Simulation summary

According to r2SCAN, Sc2MgZn2 (space group P4/mbm) has a mean Bader charge (Sc) of 1.43 e, a mean Bader charge (Mg) of 1.18 e and a mean Bader charge (Zn) of -2.02 e.